First-principles data

HSE06 hybrid DFT predicts that Ti replacing Zn near the interface of an amorphous HfO2 layer on amorphous InGaZn4O7 (2.0 Å from interface 1 on the amorphous InGaZn4O7 side) (remark: one site in one model; shallow levels aren't counted) has a charge state stable throughout the band gap of amorphous InGaZn4O7 of 2 e.
HSE06 on r2SCAN geometries gives an In atom (bonded to 5 O; 3.95 Å from the defect) at an O vacancy holding one H (charge +1; as H on metal; the missing O was bonded to 2 Ga and 1 Zn; nearest metals Ga at 1.7 Å, Zn at 1.8 Å, Ga at 2.8 Å, Zn at 3.4 Å and Ga at 3.7 Å) in reduced-density amorphous InGaZnO4 (ρ = 5.24 g cm⁻³) (remark: such values missed their lab check, which had only other elements; a learned potential made the glass; the structure isn't a minimum in HSE06; includes a lasting rearrangement of the glass; the sign means little, as η is near 1) a C_Q(¹¹⁵In) of -216 MHz.
r2SCAN on HSE06 geometries gives a nearest-neighbor Hf_Si–V_O pair in α-quartz SiO2 (charge +1, spin 1/2, about C1 symmetry, nucleus: O with 2 Si at 1.59 to 1.64 Å, 1.59 Å from the atom with the most spin) (remark: this charge is never the stable one) a ¹⁷O quadrupolar coupling constant C_Q of -4.85 MHz and a net unpaired spin inside the atomic Voronoi polyhedron of 0.067 electrons.
r2SCAN+rVV10 gives an N atom (in NH2; bonded to 2 H, and to Si of the surface; donating an H bond to N; one of 2 alike) of reacted N2H4 (split into 2 × NH2 (on Si)) on clean (010)-oriented NiSi surface (Pnma convention, b shorter than a and c) (0.89 nm⁻² coverage) (remark: the thin slab distorts; the surface is metastable, as it has a lower form; other products may be lower) a r(N-H) of 1.01 Å, an adsorbate–substrate bond distance d(N–Si) of 1.71 Å, a H···acceptor distance of the hydrogen bond donated to N of 2.28 Å and a vertical distance above the highest heavy atom of the adsorbate-free surface of 1.7 Å.
PBEsol with a finer k-mesh on r2SCAN+rVV10 geometries predicts that a shorted capacitor of wurtzite Al0.67Sc0.33N (0001) between Pt(111) electrodes (8 cation planes thick, ordered alloy with zigzag chains of the rarer cation, fcc Pt strained to fit the film, abrupt single-domain model, with 1/3 N removed and 1/3 O added for each outermost cation at its top interface, at the bottom electrode) (remark: the same calculation in r2SCAN+rVV10 missed its lab check; includes any change in the interface's bonding) has a change in electron Schottky barrier height on polarization reversal (P away from minus toward the electrode) of -0.39 eV.
transition-state theory on ωB97M(2)//PBE0-D3(BJ) predicts that the gas-phase reaction Y(NEt2)3 + NH3 → Y(NH2)(NEt2)2 + HNEt2 (remark: not checked against measurements; the saddle lies below the separated products; the reactants first form a complex; the barrier from the reactants' complex may be much higher) has a common logarithm of the pseudo-unimolecular rate constant in s⁻¹ at 400 °C with the co-reactant at 100 Pa of 6.6.
HSE06 hybrid DFT gives the O-site N dopant in amorphous InGaZnO (In/Ga/Zn = 2/1/2) (host O site with Zn/Ga/In/In neighbours originally at 1.88/2.07/2.16/2.34 Å) (remark: a learned potential made the glass; not checked against measurements, and a related check on crystals missed; a single hole may be bound too weakly; one site in one model) a trap depth E_c − E_t (+/0) of 0.63 eV, a trap depth E_c − E_t (0/−) of 0.79 eV, a trap level E_t − E_v (+/0) of 1.62 eV and a trap level E_t − E_v (0/−) of 1.47 eV.
r2SCAN meta-GGA gives an O vacancy holding one H (charge 0; as H on metal; the missing O was bonded to 3 In; nearest metals In at 2.1 Å, In at 2.1 Å, In at 3.1 Å, In at 3.7 Å and Ga at 3.7 Å) in amorphous 10:1:1 indium-gallium-zinc oxide (remark: not checked against measurements; a learned potential made the glass; it may ionize in a larger cell; this form is never the stable one in HSE06) a second-moment width √M_2 of the full In, Ga and H ESR hyperfine envelope of 494.0 mT, an RMS field spread σ_B of the whole In, Ga and H EPR hyperfine pattern about its center of gravity (largest single-nucleus contribution excluded) of 58.5 mT and a spin participation number divided by the number of atoms in the cell (N ≈ 180) of 0.049.
r2SCAN+rVV10 predicts that one He atom on free-standing graphene with a six-atom hole (one ring) whose 6 rim atoms each carry one H (remark: r2SCAN+rVV10 missed its lab check on the few such cases measured) has an E_TS − E_sheet − E_gas for permeation of 0.41 eV, an E(physisorbed system) − E(clean surface) − E(free adsorbate) of -0.022 eV and a penetration barrier relative to the physisorption minimum of 0.43 eV.
r2SCAN-D4//ωB97X-D3(BJ) predicts that the gas-phase dissociative ionization e⁻ + BCl3(PMe3) → BCl3⁺ + PMe3 + 2 e⁻ (remark: not checked against measurements) has a thermochemical threshold E_th(0 K) of 12.44 eV.
HSE06 hybrid DFT gives Se_Te in Te-I (μ_i = μ_i(pure element) for every species) (remark: an unsure finite-size correction; not checked against measurements) a formation energy for E_F in the middle of the band gap of 0.04 eV, a lowest-formation-energy charge state at midgap of 0.00 e and an E_form at the VBM (q = 0) of 0.04 eV.
LAK on r2SCAN geometries gives a Ga atom (bonded to 4 O; 2.64 Å from the defect) at interstitial H (charge -1; as a hydroxyl; nearest metals Ga at 2.5 Å, Zn at 2.5 Å, Ga at 2.6 Å, In at 3.0 Å and Zn at 3.4 Å) in amorphous 1:3:2 indium-gallium-zinc oxide (remark: such values missed their lab check; a learned potential made the glass; metals trap two of the electrons, and in HSE06 such forms are almost never as stable as charge +1; the sign means little, as η is near 1) a C_Q(⁷¹Ga) of -10.0 MHz.